Simulation summary

[DFT-r2SCAN] ZrCoSi2 (R-3m, rhombohedral): ΔHf = -0.70 eV atom⁻¹